Task: estimate the SOGGA result for CaSr2Br6 [R-3m].
Answer: directional harmonic mean hole mass ⟨1/m$_h$*⟩⁻¹ 1.080 m0

Task: estimate the LDA result for Cd$_2$HgZnTe$_4$ [Pmm2].
Answer: directional harmonic mean hole mass ⟨1/m$_h$*⟩⁻¹ 0.092 m0, G$_{VRH}$ 17.18 GPa, isotropic Young's modulus in the Voigt–Reuss–Hill (VRH) scheme 46.01 GPa, Poisson's ratio (Hill) 0.339 and speed of sound (longitudinal, polycrystalline) 3.293 km/s

Q: What does PBEsol give for InGa$_3$S$_2$Se$_4$ [P1] (remark: doubtful)?
A: The directional harmonic mean hole mass ⟨1/m$_h$*⟩⁻¹ is 1.091 m0.

Q: What does LDA give for RbCs$_2$NbO$_4$ [I$\bar{4}$2m]?
A: The directional harmonic mean hole mass ⟨1/m$_h$*⟩⁻¹ is 1.959 m0.

Q: What does r²SCAN give for LiHg$_2$BSe$_4$ [I$\bar{4}$] (remark: doubtful)?
A: The directional harmonic mean hole mass ⟨1/m$_h$*⟩⁻¹ is 0.346 m0.

Task: estimate the r²SCAN result for Ga$_2$Al$_2$BP$_5$ [R3m].
Answer: directional harmonic mean hole mass ⟨1/m$_h$*⟩⁻¹ 0.289 m0

Task: estimate the TASK result for CaAuO2 [C2/m].
Answer: directional harmonic mean hole mass ⟨1/m$_h$*⟩⁻¹ 0.606 m0

Q: What does r²SCAN give for InSbS4 [I-4] (remark: doubtful)?
A: The directional harmonic mean hole mass ⟨1/m$_h$*⟩⁻¹ is 0.690 m0.

Q: What does revTPSS give for LiVN$_2$ [I$\bar{4}$2d]?
A: The directional harmonic mean hole mass ⟨1/m$_h$*⟩⁻¹ is 1.396 m0.

Q: What does r²SCAN give for Cs$_4$TlBr$_5$ [I4] (remark: doubtful)?
A: The directional harmonic mean hole mass ⟨1/m$_h$*⟩⁻¹ is 2.268 m0.

Task: estimate the mTASK result for PbAt$_2$ [P6$_3$mc].
Answer: directional harmonic mean hole mass ⟨1/m$_h$*⟩⁻¹ 0.605 m0

Q: What does r²SCAN give for KSbTe$_2$ [C2/c] (remark: doubtful)?
A: The directional harmonic mean hole mass ⟨1/m$_h$*⟩⁻¹ is 1.471 m0.